r2SCAN+rVV10 gives an isolated slab with 5 metal-atom layers built from bulk non-polar Pbcn Hf₀.₅Zr₀.₅O₂ in the (111) orientation (uncapped, strained -1.5% along both in-plane axes, Hf and Zr each occupying every other cation plane, face indexed on a 4.9 × 5.7 × 5.2 Å lattice) (remark: the same calculation in HSE06 missed its lab check; it may have no barrier to the lower form; only metastable; the k-mesh can miss a band edge) an ionisation energy (from the bulk band edge, polarization's positive face) of 7.64 eV and an ionisation energy (from the bulk band edge, polarization's negative face) of 7.53 eV.
HSE06 predicts that a pair made of substitutional N and O at an interstitial site in diamond cubic silicon (space group Fd-3m) (total spin moment of 1 μB in the 0 charge state and 0 μB in the -1 charge state) has a mass-weighted displacement ΔQ between the charge states (0/-1) of 2.18 amu^½ Å and a largest displacement of an atom between the charge states (0/-1) of 0.29 Å.
DD-r2SCAN gives Zr on Si's site next to a vacancy of O in alpha-quartz SiO2 (space group P3221) (net spin 0 μB at charge +2 and 1 μB at charge +1, in a metastable form at charge +1) (remark: it has rearranged away from the named sites; one charge is never the lowest (negative U); an unsure charge correction; one vibration describes it poorly; such values missed their lab check) a Huang Rhys factor (charge +2, from the geometry of charge +1) of 45, an effective phonon energy (charge +2, along the +2/+1 configuration coordinate) of 25 meV, a Huang Rhys factor (charge +1, from the geometry of charge +2) of 75, an effective phonon energy (charge +1, along the +2/+1 configuration coordinate) of 24 meV and an emission width at 0 K (hole capture at charge +1) of 0.49 eV.
HSE06 gives a substitutional As impurity at the Ga site in ordered Ga₀.₅Al₀.₅Sb (space group P-4m2) (chemically ordered alloy) a zero phonon line (electron capture at charge +1) of 0.58 eV, a relaxation energy (electron capture at charge +1) of 0.07 eV, an emission peak if radiative (electron capture at charge +1) of 0.51 eV and an emission width at 300 K (electron capture at charge +1) of 0.14 eV.
r2SCAN+rVV10 predicts that the etch step CH2F2(g) → CH2 (on 1 N) + 2 F (each on 1 Al), with the surface's Al-N formed, and Al-N parted (CH2F2 breaking its C-F bond) on pristine AlN(10-10) (A_cell = 0.93 nm²) (remark: not checked against measurements; crowded by its periodic images) has an activation barrier (from the adsorbed state) of 0.91 eV, a transition-state energy (relative to the separated reactants) of -0.10 eV and a reverse barrier of 5.60 eV.
PBEsol (partly with r2SCAN force constants) + T-matrix and Boltzmann transport gives a substitutional Si impurity at the O site in bixbyite indium oxide (charge state +4, Si relaxed off-center, resembling an interstitial–vacancy pair, free-carrier scattering neglected) (remark: the same calculation in r2SCAN missed its lab check on dopants that give free carriers; the defect's scattering is probably a little low; rough, as it's largely extrapolated to long waves) a lattice thermal conductivity at 300 K (1e21 defects/cm³) of 2.73 W/(m K).
LAK on r2SCAN geometries predicts that an O atom (bonded to 3 In and 1 Zn; 3.29 Å from the defect) at an O vacancy with one H 2.8 Å away (charge -1; as H on metal; the missing O was bonded to 2 In, 1 Ga and 1 Zn; the metals nearest to the vacant site are In at 1.5 Å, In at 2.1 Å, Zn at 2.2 Å, Ga at 2.2 Å and Ga at 3.4 Å) in amorphous indium gallium zinc oxide with an atomic ratio of In:Ga:Zn = 3:1:2 (remark: such values missed their lab check; a learned potential made the glass; metals trap two of the electrons, and in HSE06 such forms are almost never as stable as charge +1) has a quadrupole coupling C_Q of ¹⁷O of 2.55 MHz.
ωB97M-V//ωB97X-D3(BJ) predicts that dissociative ionization of gaseous Fe(CO)₄(PF₃) to Fe(CO)₃(PF₃)⁺ + CO + 2e⁻ by electron impact (remark: not checked against measurements; far from the other functionals; the double hybrid and the other functionals disagree; a ground state's spin is unsure) has a thermochemical threshold energy at 0 K of 8.50 eV.
PBEsol on HSE06 geometries predicts that substitutional Ni in cubic diamond (carbon) (charge -1, spin 3/2, about Td symmetry, nucleus: Ni with 4 C at 1.77 Å, part of the defect and with the most spin) has a net spin on the atom (in its Voronoi cell) of 1.222 electrons.
binary-encounter-Bethe (BEB) theory on G0W0 levels//ωB97X-D3(BJ) gives gaseous CoCl2(thf) (name: dichloro(tetrahydrofuran)cobalt) (remark: not checked against measurements) a total electron-impact ionization cross section at 70 eV of 21.5 Å², a total electron-impact ionization cross section at 100 eV of 21.4 Å², a total electron-impact ionization cross section at 200 eV of 17.7 Å², a total electron-impact ionization cross section at 500 eV of 10.9 Å² and a total electron-impact ionization cross section at 1000 eV of 6.71 Å².
RPBE on r2SCAN+rVV10 geometries gives one Ti atom adsorbed on 4% biaxially tensile-strained free-standing pristine monolayer 1H-WSe₂ (remark: the same calculation in r2SCAN+rVV10 missed its lab check; at its deepest site the atom has taken the place of one W, which it pushed off) a binding energy (at its deepest site, against the free atom, positive if bound) of 3.20 eV.
r2SCAN predicts that rutile-phase GeO₂ (space group P42/mnm) with 3.12% of the O atoms replaced by H (2.2×10²¹ cm⁻³) (periodic charge-neutral doping, pristine r2SCAN lattice constants, SOC not included) (remark: the same calculation in HSE06 missed its lab check; its carriers are neither clearly free nor bound) has a calculated change in the band gap on doping (between the host-like band edges) of 0.445 eV.
HSE06 on r2SCAN geometries gives an O atom (bonded to 2 Ga and 1 Zn; 3.13 Å from the defect) at an O vacancy (charge +2; the missing O was bonded to 3 Ga and 1 Zn; nearest metals Zn at 2.3 Å, Ga at 2.4 Å, Ga at 2.5 Å, Ga at 2.6 Å and Ga at 3.2 Å) in gallium zinc oxide (amorphous, 5 Ga per 1 Zn) (remark: such values missed their lab check; a learned potential made the glass; includes a lasting rearrangement of the glass) a quadrupole coupling C_Q of ¹⁷O of 5.96 MHz.
HSE06 ΔSCF on r2SCAN geometries gives the nearest metal to an H on metal at an O vacancy holding one H (charge +1) in indium gallium oxide (amorphous, 1 In per 1 Ga) (remark: not checked against measurements; a learned potential made the glass; without the cell's charged background, about 0.2 eV higher per unit of positive charge; some sites aren't minima in HSE06; some sites include a lasting rearrangement of the glass) a core-level In 3d binding-energy shift (relative to its element's mean in the defect-free film, mean over 7 sites where that is In) of 0.23 eV, a core-level In 3d binding-energy shift (relative to its element's mean in the defect-free film, lowest of 7 sites where that is In) of -0.20 eV, a core-level In 3d binding-energy shift (relative to its element's mean in the defect-free film, highest of 7 sites where that is In) of 0.56 eV, a core-level In 3d binding-energy shift (relative to its element's mean in the defect-free film, mean over the 3 sites where it's bonded to 4 O and 1 H) of 0.34 eV and a core-level In 3d binding-energy shift (relative to its element's mean in the defect-free film, mean over the 3 sites where it's bonded to 5 O and 1 H) of 0.06 eV.
harmonic transition-state theory on RPBE//rev-vdW-DF2 predicts that the N₂H₄* → NH₂NH* + H* step on the (10-15) facet of Ru precovered with 1.2 DMPD per nm² (1.69 nm² cell, dmpd: 2,4-dimethylpentadienyl) (remark: any barrier to entering the layer is left out) has a log10 of the reaction probability per collision from the gas (300 °C, if the layer doesn't block it) of -1.6.
ωB97M-V/SMD//B3LYP-D4 gives the aqueous cleavage of the Ti-O bond of Ti(OH)3-OTi(OH)3 (a cluster model of TiO2) by F⁻ (3 further explicit waters, etchant at 1 mol/L, a path on which the metal first binds the new group) (remark: this method missed its lab check; the change with temperature is unreliable; the metal has fewer neighbors than in many solids, so may react far more easily than its film; the metal may hold too few waters; ωB97M-V's barriers on metals are below measured ones; forms with a further bridge, which can be much lower, were left out) a Gibbs energy barrier at 80 °C (largest rise from the reactants or any minimum reached first) of 40.0 kJ/mol and a log10 of the Eyring rate per bond in s⁻¹ (80 °C, 1 mol/L of etchant) of 6.9.
r2SCAN ΔSCF on r2SCAN+rVV10 geometries predicts that a Ti atom (in C6H18N3Ti; bonded to 3 N, and to 2 O of the surface) of the adsorbed product of the step O-H* + Ti(NMe2)4 → O-Ti(NMe2)3* + HNMe2 on hydroxyl-terminated hexagonal La₂O₃(0001) with a surface OH density of 10.0 nm⁻² (at a coverage of 0.83/nm²) (remark: its lab check passed, but had no case like this; one of several forms of this termination; the surface is metastable, as it has a lower form; its calibration, in a metal, may not carry over; the product may have lower forms; a little less sure, as it converged slowly; less sure for a transition metal in a compound) has a core-level Ti 2p3/2 binding energy (from the vacuum level of the adsorbate-free surface, calibrated to one measured line) of 459.69 eV.
DD-PBE0 on HSE06 geometries gives a pair made of a substitutional N impurity at the As site and a substitutional Sn impurity at the Ga site in ZB gallium arsenide (charge 0, spin 1/2, about C3v symmetry, nucleus: Ga with 4 As at 2.45 to 2.46 Å, 6.47 Å from the atom with the most spin, mean of 3 alike) (remark: a mean over unlike nuclei or directions; the isotropic part lacks core polarization) an isotropic ⁶⁹Ga hyperfine coupling a of 82.6 MHz and an axial ⁶⁹Ga hyperfine coupling b (A∥ = a + 2b) of 4.02 MHz.
PBE0-D3(BJ)/SMD//B3LYP-D4 predicts that the aqueous reaction H2O + Ge(OH)(GeH3)2(OGeH3) → GeH3(OH) + Ge(OH)2(GeH3)2 (undissociated molecules at 1 mol/L in pure water, no explicit solvent) (remark: checked against only a few measurements) has a Gibbs energy of reaction at 25 °C of -4.4 kJ/mol.
LC-ωPBE-D3(BJ)/SMD//B3LYP-D4 with no outer waters predicts that the aqueous conversion of [Mo(C2O4)(OH)2(H2O)2] (distorted octahedral, triplet, ligand bound by 2 carboxyl O) to [MoO(C2O4)(H2O)2] (square pyramidal, singlet, ligand bound by 2 carboxyl O) (balanced by liquid water; ligand, in any protonation state: oxalate) (remark: not checked against measurements) has a standard Gibbs energy change at 25 °C of 16.4 kJ/mol.
r2SCAN+rVV10 gives the etch reaction 1/2 Ga2O3(s) + 3 iPrOH(g) → Ga(OiPr)3(g) + 1.5 H2O(g) of bulk solid phase of Ga₂O₃ (space group C2/m) an overall reaction energy per atom removed of 1.88 eV.
PBEsol ΔSCF on HSE06 geometries predicts that a Si atom (bonded to 3 Si at 2.36 to 2.38 Å; 0.0 Å from the defect's centre; 0.5 Å into the Si from the interface) at a Si dangling bond (backed by three Si) (charge -1; 0.5 Å into the Si from the interface) in a stack of SiO₂ on (001) silicon under 1.5% in-plane biaxial compression (remark: atoms' shifts narrowly missed their lab check; one small model of the interface; the frozen core made Si's shifts 12% too large in test molecules) has a core-level Si 2p binding-energy shift (relative to the same atom without the defect) of -1.28 eV, an initial-state part of the Si 2p shift (relative to the same atom without the defect) of -1.00 eV and a final-state (screening) part of the Si 2p shift (relative to the same atom without the defect) of -0.28 eV.
r2SCAN+rVV10 predicts that a surface Hf atom (bonded to 5 O, and to O of the adsorbate; 1.5 Å below the adsorbate-free surface's top heavy atom) beside intact adsorbed HCHO on hydroxyl-covered monoclinic HfO₂(-111) with OH densities of 2.3 nm⁻² (terminal) and 2.3 nm⁻² (bridging) (at a coverage of 0.76/nm²) (remark: a bond of the surface opens) has a shortest bond length Hf-O of 2.07 Å, a longest bond length Hf-O of 2.15 Å and a bond length Hf-O (to the adsorbate) of 2.03 Å.
HSE06+D3(BJ)//r2SCAN+rVV10 gives In_2/4H-SiC(0001) with each topmost Si atom capped by one H (putative global minimum, unreacted with the surface) (remark: the same calculation in r2SCAN+rVV10 missed its lab check) a binding energy per atom against isolated adatoms (positive if bound) of 0.57 eV, an energy to detach one atom as an isolated adatom of 1.14 eV and a binding energy per atom against free atoms (positive if bound) of 1.13 eV.
rev-vdW-DF2//r2SCAN+rVV10 predicts that the reaction SiH3* → SiH2* + H* (decomposition of an adsorbed fragment; the group's H moves to a surface In atom that is two bonds from its site, and its Si atom bonds to a surface As atom that is bonded to its site) at two bonded surface atoms (In-SiH3 and As-H) on otherwise clean InAs(110) (1.57 nm² cell) (remark: r2SCAN+rVV10 missed its lab check on barriers) has an activation barrier of 1.49 eV and a reverse barrier of 0.55 eV.
transition-state theory on rev-vdW-DF2//r2SCAN+rVV10 predicts that the reaction Zn(C2H5)2(g) + H* → ZnC2H5* + C2H6(g) (exchange with a surface group; the molecule's C atom bonds to the surface group's H atom, and the rest of the molecule stays on the surface) at a surface P atom on H-terminated In₀.₅Ga₀.₅P(001)-(2×2) (dimers each with one H adsorbed, cell 1.28 nm²) (remark: not checked against measurements; one random arrangement of the alloy) has a log10 of the rate of crossing the barrier in s⁻¹ (from the gas at 1 Torr, per free site, 400 °C) of 0.3, a log10 of the rate of crossing the barrier in s⁻¹ (from the gas at 1 Torr, per free site, 550 °C) of 0.6, a log10 of the rate of crossing the barrier in s⁻¹ (from the gas at 1 Torr, per free site, 700 °C) of 0.8, a log10 of the rate constant of crossing the barrier in s⁻¹ (from the adsorbed state, 400 °C) of 7.5, a log10 of the rate constant of crossing the barrier in s⁻¹ (from the adsorbed state, 550 °C) of 8.4 and a log10 of the rate constant of crossing the barrier in s⁻¹ (from the adsorbed state, 700 °C) of 9.1.
r2SCAN+rVV10 gives the reaction MoO2Cl2 → MoO2Cl* + Cl* (dissociative adsorption) on bare cubic TaN(100), distorted (in-plane supercell area 1.54 nm²) (remark: its electronic state is in doubt; other bonds change too; the ideal slab's distortion is peculiar to this cell; the saddle may be that of another motion) a zero-point correction to the activation barrier (from the adsorbed state) of 0.01 eV and a zero-point correction to the transition-state energy (relative to the separated reactants) of 0.06 eV.
r2SCAN predicts that hafnium diboride (space group P6/mmm) (AlB₂ structure, under uniaxial tensile stress along [2-1-10]) has a Young's modulus (at small strain) of 586 GPa.
RPBE predicts that Pd_1 on Rh(111) (no reaction with the surface) (remark: the same calculation in r2SCAN+rVV10 missed its lab check) has a binding energy against the free atom (positive if bound) of 2.69 eV.
rev-vdW-DF2 gives CH₃CH₂CH₂CH₃(ads) on CoSi₂(110) with Co/Si termination a longest C-C bond length within the adsorbate of 1.53 Å.
r2SCAN gives polar orthorhombic (Pca21) HfO2 with In on 6.25% of the cation sites and compensating vacancies on 1.56% of the O sites ((001) film at -2% biaxial strain, one quasi-random Hf30In2O63 cell, uniform polarization reversal with oxygen crossing the cation planes, through Pbcm) (remark: not checked against measurements) a switching barrier of 169.7 meV per formula unit, an energy of the reversed state relative to the start, with the dopants left in place of 10.4 meV per formula unit and a spontaneous polarization (half the charge switched along c) of 68.3 μC/cm².
r2SCAN molecular dynamics predicts that one impact of a neutral 50 eV Ar atom on uncovered Mo(110) substrate (normal incidence, impact parameters 1.56 and 1.68 Å to two top-layer Mo atoms, slab at 0 K, depth measured from the topmost host atom, positive inward) (remark: one trajectory, not a mean) has a distance from the projectile to its nearest atom (at 134 fs) of 4.51 Å.